Q: What does DFT-r2SCAN give for a neutral Hf-on-Nb antisite in HfNb2IrO8 [Cmmm] (24-atom cell)?
A: The average outward breathing displacement of the defect's nearest neighbours is 0.053 Å and the maximum atomic displacement in the host lattice is 0.092 Å.

Task: estimate the DFT-r2SCAN result for RuKO<sub>3</sub> [R-3m, no. 166].
Answer: formation energy per atom -1.4 eV/atom